We ran B2GP-PLYP-D3(BJ)//ωB97X-D3(BJ) on the gas-phase dissociative electron attachment e⁻ + Sc(NMe2)2(OH) → Sc(NMe2)2 + OH⁻ (remark: not checked against measurements) and found that its thermochemical threshold energy at 0 K is 3.85 eV.
We ran DFT (r2SCAN) on an In atom (bonded to 6 O at 2.12 to 2.34 Å) in a-In–Ga–Zn–O with cation ratio In:Ga:Zn = 4:1:1 (sample 6, generated by quenching, no defect introduced) (remark: such values missed their lab check, which had only other elements; a learned potential made the glass) and found that its quadrupole coupling C_Q of ¹¹⁵In is -191 MHz and its field-gradient asymmetry η is 0.25.
When an As(i) center in alpha-BeO (in the q = +3 charge state) is calculated with HSE06 (partly with r2SCAN force constants) + T-matrix (remark: not checked against measurements; the defect's scattering is probably a little low; a charged defect's resonance can depend on the cell's size), the lowest resonant phonon-scattering frequency (sharp or broad, from the scattering phase shifts) is 4.5 THz.
When a Pd(Cd) center in ordered Mg0.75Cd0.25Te in P-43m (alloy with ordered site occupancies) is calculated with hybrid DFT (HSE06), the distance from the Pd atom to its nearest neighbour, Te (charge +1) is 2.67 Å, the displacement of the Pd atom from the lattice site (charge +1) is 0.02 Å, the distance from the Pd atom to its nearest neighbour, Te (charge -2) is 2.69 Å and the displacement of the Pd atom from the lattice site (charge -2) is 0.02 Å.